Calculations on a two-dimensional (2D) nanosheet of 12R-plumbous iodide (3 layers) with PBE+D3(BJ) yield a mean nearest-neighbor separation of 3.239 Å, an out-of-plane distance between the outermost atoms of 17.88 Å and an average interlayer distance d of 7.031 Å. With PBEsol, we obtain for Rb6IBr5 [C2/m] a volume per atom of 35.2 A^3/atom.